| Formula | Symmetry | Functional | Isotropic shear modulus μ (Hill approximation) [GPa] | Polycrystalline Young's modulus (Hill) [GPa] | Elastic stiffness coefficient c11 [GPa] | Elastic stiffness coefficient c12 [GPa] | Elastic stiffness coefficient c13 [GPa] |
|---|---|---|---|---|---|---|---|
| Rb₃NbO₈ | I4̄2m | r2SCAN | 15.62 | 40.66 | 77.24 | 25.39 | 15.94 |